Computed values

According to DFT (PBE), NaCl-type tin(II) selenide (biaxial ε∥ = +1.6%, (001) plane) has an energy relative to the unstrained structure of 5.746 meV/atom and an avg. in-plane stress (+ = tension) of 1.890 GPa. At the SevenNet-l3i5 (machine-learned potential) level, CaPbTi2O6 (space group Pmm2) shows a min. optical phonon freq. at Γ (imag. as negative) of 69.68 1/cm.